Calculated properties

We ran HSE06 on r²SCAN geometries on the recoil ejection of F from the surface of AlN(0001) partially F-terminated, 3 F to every 4 top-layer Al (primary knock-on atom F, 0.49 Å deeper than the outermost atom, 2 F–Al bonds to the slab, directed along the normal toward vacuum, 1.00 nm² cell, 0 K) (remark: not checked against measurements) and found that its single-point removal energy of neutral F with no geometry optimization is 6.93 eV.
We ran PBEsol on HSE06 geometries on the H–Mg complex (Hᵢ–Mg_{Al}) in theta-Al₂O₃ (charge +1, spin 1/2, on the Al site with 6 O at a mean 1.93 Å, about C1 symmetry, nucleus: Mg with 6 O at 1.94 to 2.17 Å, part of the defect, 2.11 Å from the atom with the most spin) (remark: HSE06, which gave the structure, may spread the hole too far) and found that its ²⁵Mg quadrupolar coupling constant C_Q is -9.21 MHz and its N↑ − N↓ in the atom's Voronoi cell is -0.002 electrons.
We ran r²SCAN-D4//ωB97X-D3(BJ) on the reaction of MoO₂Br₂ with PH₃ to form MoO₂(PH₂)Br and HBr in the gas phase (remark: the same calculation in ωB97M-V missed its lab check on activation energies) and found that its enthalpy barrier at 298 K with respect to the free reactants on the singlet potential energy surface is 108.9 kJ mol⁻¹.
We ran r²SCAN on HSE06 geometries on Ag on Zn's site next to a vacancy of O in wurtzite ZnO (space group P63mc) (charge +2, spin 1/2, about Cs symmetry, nucleus: Zn with 4 O at 1.96 to 2.01 Å, 3.28 Å from the atom with the most spin, mean of 2 alike) (remark: the isotropic part lacks core polarization) and found that its ⁶⁷Zn isotropic hyperfine interaction A_iso is -5.85 MHz and its axial component (A∥ − A_iso)/2 of the ⁶⁷Zn hyperfine tensor is -0.77 MHz.
We ran r²SCAN+rVV10 on a shorted metal-ferroelectric-metal structure of Pca2_1 Hf₀.₅Zr₀.₅O₂(001) with W(110) as top and bottom electrodes (8 cation layers thick, ordered alloy, bcc W strained to match the film, abrupt interfaces, single domain, polarization relative to cubic fluorite, 1/2 extra H per outermost cation at the top interface, P pointing away from that interface) (remark: not checked against measurements) and found that its out-of-plane E-field in the film (negative if depolarizing) is 1.5 MV/cm.
We ran hybrid DFT (HSE06) on Si on Hf's site in HfZrO4 (space group Pc) (net spin 1 μB at charge +1 and 0 μB at charge 0) (remark: it has rearranged away from the named sites; such barriers missed their lab check, and real ones can be far lower) and found that its classical thermal barrier for electron capture from the 1D configuration-coordinate model, starting charge state +1 is 1.36 eV.
When the aqueous cleavage of the Si-Br bond of Si(SiH3)3-Br (a cluster model of silicon after a halogen's etch) by acid hydrolysis with H3O⁺ (2 further explicit waters, etchant at 1 mol/L, associative path) is calculated with B3LYP-D4/C-PCM (remark: this method missed its lab check; rough, as its top isn't a saddle; probably too high, as the hydronium must stay beside the bond), the ΔG at 25 °C from the lower to the upper of the two points defining the ωB97M-V barrier is 94.2 kJ mol⁻¹.
We ran BEEF-vdW on rescaled rev-vdW-DF2 geometries on Mo in place of one Si atom 1.6 Å below the Ni/Si-terminated NiSi(010) surface (axes b < a < c) (remark: the same calculation in rev-vdW-DF2 missed its lab check on pure metals; a host atom moved far off its site; metastable, as a structure with a displaced host atom lies lower) and found that its substitution energy of Mo for Si relative to bulk Mo and bulk Si is 1.48 eV and its segregation energy E_seg with respect to the same type of site at a depth of 5.0 Å (negative if this site is favoured) is -1.31 eV.